Calculated properties

## Rh₅NiHf₂ in P4/mmm, element: Ni
r²SCAN, with a core hole results
mean Ni 2p3/2 BE (with core hole): 852.03 eV
ΔEB of Ni 2p3/2 (max − min over sites): 0.00 eV

## NiV₅Ge₂ in I4/mcm, element: Ni
r²SCAN, with a core hole results
mean Ni 2p3/2 BE (with core hole): 853.09 eV
ΔEB of Ni 2p3/2 (max − min over sites): 0.00 eV

## Bi₂Ni₂La in P4/nmm, element: Ni
r²SCAN, with a core hole results
mean Ni 2p3/2 BE (with core hole): 852.11 eV
ΔEB of Ni 2p3/2 (max − min over sites): 0.28 eV

## La2MgNi2 in P4/mbm, element: Ni
r²SCAN, with a core hole results
mean Ni 2p3/2 BE (with core hole): 852.17 eV
ΔEB of Ni 2p3/2 (max − min over sites): 0.00 eV